{"formula": "rutile MnF2", "sg": "No. 136", "xc": "DFT-r2SCAN", "volumetric mass density [g/cm3]": 3.953, "average nearest-neighbor distance ⟨dNN⟩ [Å]": 2.092, "lattice parameter a [Å]": 4.868, "c lattice constant [Å]": 3.295, "mean bond length between the Mn site and its 6 nearest neighbours [Å]": 2.117, "observed": "density 3.922 g/cm³ (rutile, 298 K, X-ray density), a = 4.874, c = 3.31 Å (rutile, 295 K, neutron diffraction)"}
{"formula": "BiInSe2Te", "sg": "R3m", "xc": "PBE+D3(BJ)", "volumetric mass density [g/cm3]": 7.138, "average nearest-neighbor distance ⟨dNN⟩ [Å]": 2.851, "lattice parameter a [Å]": 4.155, "c lattice constant [Å]": 28.44, "mean bond length between the In site and its 6 nearest neighbours [Å]": 2.910}
{"formula": "Hf2RuTiO8", "sg": "No. 21", "xc": "DFT-PBEsol", "volumetric mass density [g/cm3]": 6.897, "average nearest-neighbor distance ⟨dNN⟩ [Å]": 1.981, "lattice parameter a [Å]": 5.534, "unit-cell parameter b [Å]": 9.961, "c lattice constant [Å]": 5.537, "mean bond length between the Ru site and its 6 nearest neighbours [Å]": 1.996}
{"formula": "half-Heusler HfNiSi", "xc": "DFT-PBEsol", "volumetric mass density [g/cm3]": 9.344, "average nearest-neighbor distance ⟨dNN⟩ [Å]": 2.483, "lattice parameter a [Å]": 5.734, "mean bond length between the Si site and its 4 nearest neighbours [Å]": 2.483}